Calculated properties

r²SCAN+rVV10 predicts that the band of the O-H stretch of weakly hydrogen-bonded OH bonded to three In (one mode per cell) at the reacting site after the step O-H* + HfCl4 → O-HfCl3* + HCl on hydroxylated bixbyite In2O3(111), with 3.4 bridging OH per nm² (1.8 nm² cell) (remark: such values missed their lab check in r2SCAN+rVV10; the product may have lower forms; rough for a hydrogen-bonded group) has a Morse estimate of the anharmonic vibrational wave number of 3446 cm⁻¹.
r²SCAN+rVV10 predicts that the band of the O-H stretch of hydrogen-bonded OH bonded to Si (the higher in wavenumber of 2 such; one mode per cell) at the reacting site after the step Hf-O-H* + ZnEt2 → Hf-O-ZnEt* + C2H6 (earlier: HfCl4 binds at O-H and loses Cl as HCl, then H2O replaces the grafted group's Cl with OH, releasing HCl (three times)) on hydroxylated α-cristobalite SiO$_2$(101) (single silanols, 4.9 OH/nm²) (cell area 1.6 nm²) (remark: such values missed their lab check in r2SCAN+rVV10; the product may have lower forms; rough for a hydrogen-bonded group) has a Morse estimate of the anharmonic vibrational wave number of 3256 cm⁻¹.
r²SCAN+rVV10 predicts that the band of the less bonded S-H stretch of hydrogen-bonded SH2 bonded to Zn (one mode per cell) at the reacting site before the step S-H* + HfCl4 → S-HfCl3* + HCl on zinc-blende ZnS(110) with 1 ML of H$_2$S (one per surface Zn), one-third dissociated into SH and H (cell area 1.2 nm²) (remark: rough for a hydrogen-bonded group) has a Morse estimate of the anharmonic vibrational wave number of 2285 cm⁻¹.
r²SCAN+rVV10 gives the band of the symmetric N-H stretch of hydrogen-bonded NH2 bonded to Si (one mode per cell) at the reacting site before the step N-H* + Hf(NMe2)4 → N-Hf(NMe2)3* + HNMe2 on NH$_2$/NH-terminated amorphous Si$_3$N$_4$ (4.3 NH$_2$/nm², 4.3 NH/nm²) (cell area 1.2 nm²) (remark: such values missed their lab check in r2SCAN+rVV10; one small patch, and a learned potential made the glass; rough for a hydrogen-bonded group) a Morse estimate of the anharmonic vibrational wave number of 3354 cm⁻¹.